Simulation summary

crystal  space group  theory  result
Ni2Fe3N  P4132  r²SCAN  iron 3d occupation number per atom 6.6; Fe 3d-band center vs. EF (occupied states) -3.18 eV; nickel 3d occupation number per atom 8.8; Ni 3d-band center vs. EF (occupied states) -2.41 eV; nitrogen 2p occupation number per atom 4.4; N 2p-band center vs. EF (occupied states) -6.39 eV
Au3Cr  Pm-3m  r²SCAN  dNN(Cr–Au) 2.89 Å
InTaTiC  P-3m1  r²SCAN  unscreened free-electron (Drude) plasma energy 2.88 eV; minimum Drude plasma frequency over polarization directions 1.35 eV; lowest plasmon excitation energy 16.63 eV; solar absorptance αs (opaque) 47 %; luminous transmittance of a 10 nm thick film 25 %; hyperbolic window width 0.00 eV
Sn2Pd8Ti  C2/m  r²SCAN  absorption cross section per particle volume (C_abs/V) for a small sphere immersed in water, 400 to 700 nm 14 μm²/μm³; absorption cross section per particle volume (C_abs/V) for a small sphere immersed in water, 700 to 1350 nm 4.1 μm²/μm³